Calculations on Al$_{5}$Co$_{4}$Si in C2/m with DFT (PBEsol) yield a ΔE$_{f}$ of -0.50 eV/atom.
Calculations on Y5PtZn4 in P4/mmm with PET-OMAD-S (machine-learned potential) yield a ΔE$_{f}$ of -0.54 eV/atom.
With MS1, we obtain for SnCa$_{6}$SiO$_{2}$ in Fm-3m a ΔE$_{f}$ of -1.57 eV/atom.
With DFT-LDA, we obtain for GaZn$_{8}$Au$_{6}$ in R-3 (remark: doubtful: it includes the strain energy of another functional's geometry) a ΔE$_{f}$ of -0.17 eV/atom.
With DFT (r2SCAN), we obtain for monoclinic yttrium niobate a ΔE$_{f}$ of -3.53 eV/atom.
Calculations on Hf3CoSi3 in C2/m with MS-PBEl (remark: doubtful: it includes the strain energy of another functional's geometry) yield a ΔE$_{f}$ of -0.79 eV/atom.
Calculations on GaPd$_{6}$Ca$_{2}$ in C2/m with MS-PBEl (remark: doubtful: it includes the strain energy of another functional's geometry) yield a ΔE$_{f}$ of -0.61 eV/atom.
Calculations on Cu$_{2}$SiTe$_{3}$ in Cc with hybrid DFT (HSE06) yield a ΔE$_{f}$ of -0.20 eV/atom.
With TM, we obtain for In$_{2}$Ni$_{2}$Rh$_{4}$BC in I4/mmm a ΔE$_{f}$ of -0.28 eV/atom.
With hybrid DFT (HSE06), we obtain for Sr2Zn3Al in P-6m2 (remark: doubtful: it includes the strain energy of another functional's geometry) a ΔE$_{f}$ of -0.21 eV/atom.
With hybrid DFT (HSE06), we obtain for BiAgSb$_{2}$Te$_{4}$ in I4/mmm a ΔE$_{f}$ of -0.05 eV/atom.
Calculations on L12 Ir$_{3}$Nb with BLYP (remark: doubtful: it includes the strain energy of another functional's geometry) yield a ΔE$_{f}$ of -0.58 eV/atom.
With hybrid DFT (HSE06), we obtain for La$_{2}$OS$_{2}$ in Cmc2$_{1}$ a ΔE$_{f}$ of -2.87 eV/atom.
Calculations on Al$_{3}$Ga$_{2}$Zr in C2/c with DFT-LDA (remark: doubtful: it includes the strain energy of another functional's geometry) yield a ΔE$_{f}$ of -0.31 eV/atom.
With DFT (r2SCAN), we obtain for Ti$_{2}$Te in C2/m a ΔE$_{f}$ of -0.56 eV/atom.
With DFT (r2SCAN), we obtain for AlMo$_{2}$ in P-3m1 a ΔE$_{f}$ of -0.19 eV/atom.
With DFT-LDA, we obtain for InY$_{4}$S$_{3}$ in I4/mmm a ΔE$_{f}$ of -1.82 eV/atom.
Calculations on Ba$_{2}$Ca$_{2}$SbBiS in I4mm with SevenNet-0 (machine-learned potential) yield a ΔE$_{f}$ of -1.35 eV/atom.
With DFT (r2SCAN), we obtain for Al$_{3}$Ru$_{6}$NbTi$_{2}$ in P-3m1 a ΔE$_{f}$ of -0.81 eV/atom.
With MACE-MPA-0 (machine-learned potential), we obtain for Al$_{2}$Rh$_{3}$Fe in P4/mmm a ΔE$_{f}$ of -0.76 eV/atom.
Calculations on Ga$_{3}$Ni$_{2}$Ca$_{2}$ in C2/m with SevenNet-0 (machine-learned potential) yield a ΔE$_{f}$ of -0.48 eV/atom.
Calculations on GaInZn$_{2}$MgO$_{6}$ in Pm with DFT (PBEsol) yield a ΔE$_{f}$ of -1.81 eV/atom.
Calculations on Nb$_{3}$AsP$_{2}$ in Fdd2 with hybrid DFT (HSE06) (remark: doubtful: it includes the strain energy of another functional's geometry) yield a ΔE$_{f}$ of -1.07 eV/atom.
Calculations on Sn$_{2}$AuPdNi$_{8}$ in P-1 with BEEF-vdW (remark: doubtful: it includes the strain energy of another functional's geometry) yield a ΔE$_{f}$ of -0.05 eV/atom.
Calculations on Cu$_{2}$Ti in P6/mmm with hybrid DFT (HSE06) (remark: doubtful: it includes the strain energy of another functional's geometry) yield a ΔE$_{f}$ of -0.02 eV/atom.
With SCAN+rVV10, we obtain for Sr3ZnNb2O9 in P-3m1 (remark: doubtful: it includes the strain energy of another functional's geometry) a ΔE$_{f}$ of -3.11 eV/atom.
Calculations on ZnPtSc in P-62m with DFT-LDA yield a ΔE$_{f}$ of -0.92 eV/atom.
With DFT (r2SCAN), we obtain for CuAg$_{5}$ in P-3m1 a ΔE$_{f}$ of 0.06 eV/atom.
With hybrid DFT (HSE06), we obtain for AuAg$_{3}$Pd$_{20}$ in I4/mmm (remark: doubtful: it includes the strain energy of another functional's geometry) a ΔE$_{f}$ of -0.04 eV/atom.
With PET-OMat-S (machine-learned potential), we obtain for ZnTl$_{2}$SiTe$_{4}$ in I-42m a ΔE$_{f}$ of -0.30 eV/atom.
With WC, we obtain for CuSbSF2 in Cmcm (remark: doubtful: it includes the strain energy of another functional's geometry) a ΔE$_{f}$ of -1.18 eV/atom.
Calculations on MgCaNa$_{2}$Br$_{6}$ in R3 with PET-MAD-S 1.6 (machine-learned potential) yield a ΔE$_{f}$ of -2.02 eV/atom.